Simulation summary

HSE06-D3(BJ)//r2SCAN+rVV10 gives a neutral Sn atom on Ga's site in GaAs(110) surface without adsorbates (A = 1.35 nm² per surface cell) (remark: r2SCAN+rVV10 missed its lab check; its electronic state is in doubt) a segregation energy, 6th atomic layer → first (top) atomic layer (negative = favourable) of -1.22 eV, an energy change on moving the atom from the sixth layer to the second layer of -0.50 eV, a segregation energy from the 6th to the 3rd atomic layer, negative if favorable of -0.34 eV and an energy of the atom in the fourth layer relative to the sixth layer of -0.23 eV.

r2SCAN+rVV10 gives a neutral O atom on As's site in GaAs(110) surface without adsorbates (A = 1.35 nm² per surface cell) (remark: this method missed its lab check; includes a rearrangement of the surface) a segregation energy, 6th atomic layer → first (top) atomic layer (negative = favourable) of -1.15 eV, a segregation energy from the 6th to the 3rd atomic layer, negative if favorable of -0.01 eV and an energy of the atom in the fourth layer relative to the sixth layer of -0.11 eV.